rev-vdW-DF2//r2SCAN+rVV10 gives the reaction [C3H7O]* + HfCl4 → Cl* + [C3H7O]HfCl3 at a full inhibitor layer of isopropanol (bound by iPrOH → C3H7O* + ½ H2; 3.8 per nm²) on clean (0001) facet of Ru (1.57 nm² supercell) (remark: not checked against measurements; the separated products may be too high) an energy of the separated products relative to the separated reactants of -0.40 eV.
optB88-vdW//rev-vdW-DF2 gives CH₃OH adsorbed on the Mo(110) surface (remark: the same calculation in rev-vdW-DF2 missed its lab check) an adsorption energy (negative values indicate binding) of -0.87 eV and a formation energy referenced to gas-phase CH₄, H₂O and H₂ of 0.28 eV.